crystal, space group, functional, result
Nb7Ru, "Im-3m, no. 229", MACE-MPA-0 (machine-learned potential), Voigt–Reuss–Hill shear modulus 44.40 GPa; Young's modulus (Voigt–Reuss–Hill average) 124.0 GPa; c11 334.7 GPa; c12 130.8 GPa; c44 23.48 GPa; VRH Poisson's ratio 0.396
Cs2NaFeF6, "Fm-3m, no. 225", r2SCAN meta-GGA, Voigt–Reuss–Hill shear modulus 21.46 GPa; Young's modulus (Voigt–Reuss–Hill average) 55.12 GPa; c11 63.09 GPa; c12 32.31 GPa; c44 26.81 GPa; maximum atom-resolved spin moment 4.176 Bohr magnetons